First-principles data

According to r²SCAN+rVV10, the (1 1 1) surface of Bi2Ca in Cmcm (remark: perhaps lowered by a distortion) has a surface energy of 0.63 J m-2.

At the r²SCAN+rVV10 level, the Fm-3m MgO(100)/P2_1/c As2Se3(010) interface shows a work of separation of 0.382 J m-2, a minimum distance across the interface d_min of 2.89 Å and an interface dipole potential step ΔV of -0.153 eV.

According to r²SCAN+rVV10, Fm-3m Al(111) on I222 Ag2BaSnSe4(001), fit 3 (remark: this method failed a lab check: work of separation) has a work of separation of 0.888 J m-2.

At the r²SCAN+rVV10 with HSE06 band edges level, Fm-3m Au(100)/Pnma SrH2(011), coincidence cell 3 (remark: this method failed a lab check: a barrier's change between two metals on one substrate) shows an n-type SBH of 1.59 eV and a p-type SBH of 2.62 eV.

According to r²SCAN+rVV10 with HSE06 band edges, MgCl2 on HgI2 has a conduction band offset ΔEc (positive if lower in HgI2) of 2.15 eV.

According to r²SCAN+rVV10, the Fm-3m Ag(100)/P4mm BaTiO3(100) interface has a minimum distance across the interface d_min of 2.39 Å and an interface dipole potential step ΔV of 0.0472 eV.

According to r²SCAN+rVV10 with HSE06 band edges, Fm-3m HfO2(110)/Fddd InOF(101) has a valence band offset ΔEv (positive if lower in InOF) of 0.988 eV and a conduction band offset ΔEc (positive if lower in InOF) of 3.28 eV.

According to r²SCAN+rVV10 with HSE06 band edges, I4_1/amd Mo2N(001)/P6_3/mmc BN(0001) (remark: this method failed a lab check: a barrier's change between two metals on one substrate) has an n-type SBH of 1.63 eV and a p-type SBH of 3.89 eV.